- MoS2, recoiling Mo atom, 2H polytype, bonded to 6 S, 150-atom cell at 0 K, at r2SCAN+rVV10's lattice, kicked along [1 -0.71 -0.29 -0.73], 24° from pointing at a bonded neighbour, on a line that passes 1.0 Å from the S atom 2.2 Å ahead: r2SCAN molecular dynamics largest single-atom E_kin excluding the struck atom, following a recoil of 6.91 eV 1.9 eV, largest single-atom E_kin excluding the struck atom, following a recoil of 11.9 eV 3.7 eV, largest single-atom E_kin excluding the struck atom, following a recoil of 17.2 eV 5.7 eV, largest single-atom E_kin excluding the struck atom, following a recoil of 18.8 eV 6.3 eV, largest single-atom E_kin excluding the struck atom, following a recoil of 20.6 eV 7.0 eV